Calculated properties

formula & symmetry & theory & result \\
\hline
FeCu₂Ga₃ & P4/mmm & GGA-PBEsol & elastic constant C33 181.2 GPa; elastic constant C44 71.76 GPa; Poisson's ratio (Voigt–Reuss–Hill average) 0.334; speed of sound (longitudinal, polycrystalline) 4.956 km/s; polycrystalline shear wave velocity 2.473 km/s; Debye temperature ΘD from the average sound velocity 355.4 K \\
NbZrSTe3 & P3m1 & r2SCAN+rVV10 & elastic constant C33 39.41 GPa; elastic constant C44 14.86 GPa; Poisson's ratio (Voigt–Reuss–Hill average) 0.226 \\